Simulation summary

Formula  Space group  Functional  Imaginary part of the dielectric constant due to interband transitions at 0.5 eV  Imaginary part of the dielectric constant due to interband transitions at 0.75 eV  Imaginary part of the dielectric constant due to interband transitions at 1 eV  Imaginary part of the dielectric constant due to interband transitions at 1.25 eV  Imaginary part of the dielectric constant due to interband transitions at 1.5 eV  Imaginary part of the dielectric constant due to interband transitions at 2 eV
Y₆Si₂PSe₃  C2/m  r²SCAN  0.91  1.8  3.8  7.6  10  8.8